Computed values

## TiAgAl2 (P4/mmm)
SCAN+rVV10 results
D(E) averaged from about 0.4 eV below to about 0.4 eV above EF: 0.458 states/eV per atom

## In3Te2, (11-20) film, about 9 Å thick
DFT-LDA results
D(E) averaged from about 0.2 eV below to about 0.2 eV above EF: 0.384 states/eV per atom

## akimotoite (magnesium metasilicate) (R-3), point defect Te_Si, sublattice concentration 1/8
HISS results
calculated largest energy gap near the Fermi level: 5.232 eV
calculated gap between the highest occupied and lowest unoccupied levels: 5.232 eV
measured: undoped MgSiO3 (enstatite, Pbca): band gap = 8.8 eV (300 K, normal-incidence specular reflectance)

## ScBiSb2S6 (Cm)
r2SCAN meta-GGA results
effective mass of electrons: 0.60 mₑ